Calculated properties

GeS2 (P42/nmc) (at 4 GPa) was studied in r2SCAN+D3(BJ), where its mean electron effective mass equals 0.24 m_e.
Within BEEF-vdW, Ge2W (P6222) is found to have a volume of 16 Å³/atom.
In experiments on unstrained FePt3 (isoferroplatinum, Pm-3m), the density is 18.41 g/cm³ (calculated from X-ray cell). Within PBEsol, FePt3 (I4/mmm) (-1.5% biaxial strain in the (001) plane) is found to have a lattice constant a of 3.798 Å, a lattice constant c of 7.843 Å, a density of 18.82 g/cm³, a mean distance to the nearest neighbour of 2.686 Å, a shortest distance from Pt to its first shell of neighbours of 2.686 Å and a longest distance from Pt to its first shell of neighbours of 2.730 Å.
Ba2MnO8P2 (C2/m) was studied in HISS, where its net magnetic moment equals 0.4 μB/atom.
BaCaCo4Mg4Sn8Sr2 (I4/mmm) was studied in HSE06, where its volume equals 24 Å³/atom.
Ni4Ta3 (I4/mmm) ((110) in-plane biaxial strain of -1.6%) was studied in HSE06, where its theoretical band gap equals 0.0 eV.
Ti6PdSe2 (P-62m) (on the lattice of Zr6PdSe2) was studied in SCAN, where its density of states within about 0.2 eV of the Fermi level equals 0.721 states/eV per atom.
Within r2SCAN, AsB4BiSb2 (Amm2) ((001) in-plane biaxial strain of +1.6%) is found to have a volume of 18 Å³/atom.